First-principles data

Task: estimate the ωB97M-V//ωB97X-D3(BJ) result for the gas-phase dissociative ionization e⁻ + AlMe2(dmae) → AlMe(dmae) + CH3⁺ + 2 e⁻ (dmae: 2-dimethylaminoethoxo) (remark: not checked against measurements).
Answer: thermochemical threshold E_th(0 K) 13.58 eV

Task: estimate the ωB97M-V/C-PCM//B3LYP-D4 result for OH⁻-induced Si–H bond rupture in Si(SiH3)F2-H (a molecular model of silicon) in aqueous media (with 3 extra explicit water molecules and 1 M etchant, via an associative route) (remark: this method missed its lab check; no saddle was found, so a constrained structure stands in for it; in ωB97M-V/SMD it lies below a neighboring minimum, so is no barrier from that side).
Answer: ΔG_TS1 referenced to the separate reactants (Si–O bond making and H transfer, T = 25 °C) 39.2 kJ mol⁻¹

Task: estimate the HSE06 on r2SCAN geometries result for an O atom (bonded to 3 Ga; 3.25 Å from the defect) at an O vacancy (charge +2; the missing O was bonded to 1 Ga and 3 Zn; nearest metals Zn at 2.2 Å, Ga at 2.5 Å, Zn at 2.6 Å, Zn at 2.7 Å and Zn at 3.4 Å) in amorphous oxide with a metal composition of In:Ga:Zn = 1:3:6 (remark: such values missed their lab check; a learned potential made the glass; the sign means little, as η is near 1).
Answer: C_Q (e²qQ/h) of ¹⁷O 6.03 MHz

Q: What does r2SCAN+rVV10 give for the reaction [C4H6O2]H* + RuO4 → [C4H6O2]ORuO2(OH)* at a full inhibitor layer of butanoic acid (bound by nPrCOOH + OH* → C4H7O2* + H2O; 0.7 per nm²) on amorphous SiO2 with a methylated surface, used as a model of SiOCH, having 2.8 Si-CH3 and 1.4 OH per square nanometer (slab cell with a surface area of 1.45 nm²) (remark: not checked against measurements; one patch of a glass that a learned potential made; the slab may have a lower form)?
A: The apparent barrier (transition state vs. separated reactants) is 0.56 eV, the surface reaction barrier starting from the adsorbed state is 1.02 eV and the ΔE_r for forming the adsorbed products from the non-interacting reactants is -1.04 eV.

Q: What does PBE0-D3(BJ)//ωB97X-D3(BJ) give for electron-impact ion-pair formation from gas-phase SnCl(OH)2 giving Sn(OH)2⁺ and Cl⁻ (remark: not checked against measurements)?
A: The thermochemical threshold E_th(0 K) is 7.73 eV.

Q: What does CCSD(T)//ωB97X-D3(BJ) give for the gas-phase dissociative ionization e⁻ + SiMe3Cl → SiMe2Cl + CH3⁺ + 2 e⁻ (remark: not checked against measurements)?
A: The thermochemical threshold E_th(0 K) is 13.77 eV.

Task: estimate the r2SCAN+rVV10 result for lead-doped TiO2 anatase with interstitial hydrogen (1 Pb in place of Ti and 2 H_int in 8 formula units) (minimum-energy configuration among those examined, symmetry P2, at zero applied stress, ideal anatase axes ordered a ≤ b) (remark: this method missed its lab check).
Answer: wavenumber of the soft transverse optical phonon polarised along a 245 cm-1, soft-mode frequency ω_s in the b direction 245 cm-1, soft-mode wavenumber along c 259 cm-1, fraction of the a-axis ionic permittivity due to the soft mode 0.10, proportion of the ionic dielectric response along b arising from the soft phonon 0.10 and proportion of the ionic dielectric response along c arising from the soft phonon 0.17

Task: estimate the r2SCAN + spin-orbit coupling + Boltzmann transport with a constant mean free path result for C40 niobium disilicide (crystal structure from r2SCAN) (remark: the same calculation in r2SCAN missed its lab check; the mean Hall coefficient's sign depends on the scattering that is assumed).
Answer: ordinary Hall coefficient for B ∥ a and ω_cτ ≪ 1 at 295 K (R_H < 0 for electrons) 1.19 ×10⁻¹⁰ m³/C, low-field ordinary Hall coefficient R_H at 295 K for B ∥ c 4.57 ×10⁻¹⁰ m³/C and direction-averaged ordinary low-field Hall coefficient R_H at 295 K (negative for electrons) 2.32 ×10⁻¹⁰ m³/C

Q: What does ωB97M-V//PBE0-D3(BJ) give for the gas-phase reaction Mo(acac)3 → Mo(acac)2(CH3) + CH3C(O)CHCO (acac: acetylacetonate) (remark: this method missed its lab check on main-group barriers; the saddle lies below the separated products; a bond opens before this saddle, over an unknown barrier)?
A: The enthalpy of activation at 298 K for a single step is 268.3 kJ mol⁻¹.

Q: What does r2SCAN+rVV10 give for the band of the O-H stretch of weakly hydrogen-bonded OH bonded to two Al (mixed with the O-H stretch of hydrogen-bonded OH bonded to two Al; one mode per cell) at the reacting site after the step O-H* + SiMe3Cl → O-SiMe3* + HCl on hydroxylated α-Al2O3(0001), with 15.3 bridging OH per nm² (1.4 nm² cell) (remark: such values missed their lab check in r2SCAN+rVV10; the product may have lower forms; rough for a hydrogen-bonded group)?
A: The Morse-corrected vibrational frequency is 3655 cm-1.

Task: estimate the DD-r2SCAN result for P_O in MgO (magnesium oxide) (N↑ − N↓ equivalent to 1 μB at q = 0 and 0 μB at q = -1) (remark: the carrier changes its orbital on the way; from an extrapolated curve; such barriers missed their lab check, and real ones can be far lower).
Answer: classical activation energy for hole capture at charge -1, from the CC diagram 2.22 eV

Q: What does HSE06 give for the Zn_Ga–Va_O complex in InGaZnO4 (IGZO) [P2/m] (cation-ordered cell, O site with 2 Ga + 2 Zn neighbours and average bond length 1.99 Å, M = 1 μB at charge 0, M = 0 μB at charge -1) (remark: one charge is never the lowest (negative U); such values missed their lab check)?
A: The structural relaxation energy of the q = 0 state from the atomic positions of the q = -1 state is 1.20 eV, the Huang–Rhys S of the final charge state 0 after a vertical transition at the geometry of charge state -1 is 58, the effective vibrational quantum ħΩ at charge 0 along the generalized coordinate Q between charge states 0 and -1 is 17 meV, the effective vibrational quantum ħΩ at charge -1 along the generalized coordinate Q between charge states 0 and -1 is 21 meV and the emission linewidth at 0 K for hole capture by the -1 charge state is 0.46 eV.

Q: What does PBE0-D3(BJ)//ωB97X-D3(BJ) give for the reaction BO(OH)(g) → B(OH)(g) + O(g) (remark: not checked against measurements)?
A: The bond strength (BDE, 0 K) is 7.71 eV.

Task: estimate the r2SCAN+rVV10 result for the reaction GeCl2(g) + Cl* → GeCl3* (insertion in a surface bond) at a surface Si atom on Cl-covered Si(001)-2×1 (2.36 nm² cell).
Answer: saddle-point distance R(Ge···Si) of the bond formed in the reaction 2.56 Å, saddle-point distance R(Ge···Cl) of the bond formed in the reaction 2.42 Å and TS bond length of the scissile Si-Cl bond 2.49 Å

Q: What does RPBE//rev-vdW-DF2 give for *CHNH → *HCN + *H on the N/Ti-terminated TiN(100) facet?
A: The intrinsic activation energy of the surface step, from the adsorbed reactant is 1.54 eV.

Task: estimate the RPBE//rev-vdW-DF2 result for the reaction C2H2* → CHC* + H* on Ni(111) (remark: not checked against measurements).
Answer: reaction energy E_rxn, non-interacting separate adsorbates 0.39 eV

Q: What does PBEsol give for rutile TiO2 with 1 Hf for Ti in 8 formula units ((110) film clamped to the lattice of IrO2, space group Imm2, the ideal rutile cell's axes a ≤ b, single domain at 0 K and fixed strain) (remark: the same calculation in r2SCAN+rVV10 missed its lab check; functionals give different space groups; for one orientation of the dopants; the cell is polar, so this may be a frozen ferroelectric's response; undoped rutile TiO2 comes out much too soft)?
A: The large-signal out-of-plane permittivity over ±1 MV/cm is 173, the change in out-of-plane polarization from 0 to 1 MV/cm is 15.27 μC cm⁻² and the energy stored per unit volume at a through-thickness field of 1 MV/cm is 7.30 J/cm³.

Q: What does r2SCAN-D4//ωB97X-D3(BJ) give for the gas-phase dissociative ionization e⁻ + SnHEt → SnH⁺ + C2H5 + 2 e⁻ (remark: not checked against measurements)?
A: The thermochemical threshold E_th(0 K) is 9.36 eV.

Task: estimate the r2SCAN + T-matrix and Boltzmann transport result for Ta_B in BN (boron nitride) [F-43m] (charge +2, defect conc. 1E20 cm-3, w/o free-carrier scattering) (remark: this method missed its lab check on dopants that give free carriers; the defect's scattering is probably a little low).
Answer: lattice thermal conductivity at 300 K with defect scattering from force-constant changes only 313 W/m-K

Q: What does PBEsol give for Cr_Co in CaF2-type cobalt disilicide (remark: not checked against measurements)?
A: The dE_f/dε for uniaxial stress ∥ [100] (ε > 0 in tension, max. over orientations) is 52 meV/%.

Task: estimate the r2SCAN result for interstitial H next to interstitial O in β-Si3N4 [P63/m] (charge +1, C1 symmetry, local vibrational mode: the 2nd highest of 2, a bend or wag of H across its bond to O).
Answer: change in harmonic vibrational frequency upon ¹⁸O labeling of the ¹⁶O atom of the defect -5.3 cm-1 and isotopic shift in harmonic frequency on replacing ¹⁴N with ¹⁵N at a site 1.49 Å from the defect's O -2.3 cm-1

Task: estimate the LAK result for IrTe2 (iridium ditelluride) [C2] (at the r2SCAN equilibrium geometry, lattice constants ordered b < a < c) (remark: without dispersion, so weakly bound layers or chains may lie too far apart).
Answer: ρλ (constant λ, from direction-averaged σ) 36.2 ×10⁻¹⁶ Ω m²

Q: What does HSE06 give for the Sn_Hf–Va_O complex in monoclinic hafnium oxide [P21/c] (charge +1, spin 1/2, on the O site with 3 Hf at a mean 2.08 Å, about C1 symmetry, nucleus: O with 3 Hf at 2.14 to 2.21 Å and 1 Sn at 2.18 Å, 2.18 Å from the atom with the most spin) (remark: this charge is never the stable one)?
A: The spin-up minus spin-down p occupation in the atom's PAW sphere is 0.069 electrons.

Task: estimate the HISS result for N on O's site in amorphous Ga2O3 (at an O site originally bonded to Ga at 1.82 Å, Ga at 1.84 Å, Ga at 1.89 Å) (remark: a learned potential made the glass; not checked against measurements, and a related check on crystals missed; one site in one model).
Answer: (+/-) transition level below the conduction band 1.62 eV and (+/-) transition level above the valence band 2.87 eV

Q: What does rev-vdW-DF2 on r2SCAN+rVV10 geometries give for one Xe atom in non-crystalline SiO2 with 1 mol of OH per 6 mol of Si (simulation cell Si36O75H6) (diffusion bottleneck of a single cell, in an Si12O12 ring, centered 2.36 Å from the closest atom of the guest-free glass, closest contact d(Xe–O) = 2.89 Å) (remark: not checked against measurements; the glass is a bond-switching model)?
A: The activation energy of permeability (peak of the lowest-barrier path across the glass, gas-phase reference) is 1.29 eV and the diffusion activation energy E_D (maximum along the most favourable pathway through the glass, measured from the most stable site) is 1.67 eV.

Task: estimate the ωB97X-D3(BJ) result for gaseous CdI2⁻ (doublet, anion of: cadmium diiodide).
Answer: Cd Hirshfeld charge 0.06 e, Hirshfeld charge on each I atom -0.53 e, Hirshfeld spin population on the Cd atom 0.70 and Hirshfeld N_α − N_β for each I atom 0.15

Task: estimate the r2SCAN+rVV10 result for a C atom (bonded to 2 O and C) of intact adsorbed tBuCOOH on 0.25 ML O(hcp)/Ru(0001)-(2×2) (surface concentration Γ = 0.99 nm⁻²).
Answer: distance from C to its nearest bonded O neighbour 1.24 Å, maximum C–O bond length 1.31 Å, bonded C–C distance 1.51 Å and vertical offset Δz from the highest non-H atom of the pre-adsorption surface 2.0 Å

Task: estimate the r2SCAN with HSE06 band edges result for Si_i in ordered Hf0.5Zr0.5O2 [P-1] (chemically ordered alloy, growth conditions giving the lowest formation energy, Δμ(Si) = -0.02 eV with respect to elemental Si) (remark: a lower state may be missing; not checked against measurements).
Answer: formation energy E_f of the defect with charge +2 for a Fermi level at the top of the valence band -3.38 eV, formation energy E_f of the defect with charge +1 for a Fermi level at the top of the valence band 1.06 eV and formation energy E_f of the defect with charge 0 for a Fermi level at the top of the valence band 5.06 eV

Q: What does DD-PBE0 on HSE06 geometries give for Ti_Si in sinoite (disilicon dinitride oxide) (charge -2, spin 1, about C1 symmetry, nucleus: Si with 1 O at 1.64 Å and 3 N at 1.65 to 1.75 Å, 3.07 Å from the atom with the most spin) (remark: this charge is never the stable one; the ground state is unsure)?
A: The spin-up minus spin-down electron count in the atom's Voronoi cell is 0.011 electrons.

Task: estimate the transition-state theory on optB88-vdW//r2SCAN+rVV10 result for the reaction C6H6N* + H2O → aniline + OH* at a full inhibitor layer of aniline (bound by aniline + OH* → C6H6N* + H2O; 2.7 per nm²) on amorphous MoO3 with 4.1 OH per nm² (a model of molybdenum's native oxide) (1.46 nm² cell, gas at 10 Pa) (remark: r2SCAN+rVV10 missed its lab check on layers' densities and losses; from a constrained structure, not a true saddle; one patch of a glass that a learned potential made; with estimated vibrations).
Answer: E_a(from adsorbed state, 250 °C) in the Arrhenius rate law 0.68 eV, base-10 logarithm of the unimolecular rate constant from the adsorbed state in s⁻¹ at 250 °C 8.5 and lg of the reactive collision probability at the surface at 250 °C -3.8

Q: What does RPBE//rev-vdW-DF2 give for the surface reaction Ir(CH2CHCH2)(CO)3* → Ir(CH2CHCH)(CO)3* + H* on the Si-terminated IrSi(011) surface (axes b < a < c)?
A: The intrinsic activation energy of the surface step, from the adsorbed reactant is 1.72 eV and the transition-state level on the energy profile, with the gas-phase reactant as zero is 0.70 eV.

Task: estimate the r2SCAN result for CuAl2-type AgIn2 (remark: not checked against measurements).
Answer: (ρ₀λ)_a, constant mean free path 9.54 ×10⁻¹⁶ Ω m², ρ₀λ product along c (constant mean free path approximation) 9.69 ×10⁻¹⁶ Ω m² and orientation-averaged ρ₀λ figure of merit in the constant-mean-free-path approximation 9.59 ×10⁻¹⁶ Ω m²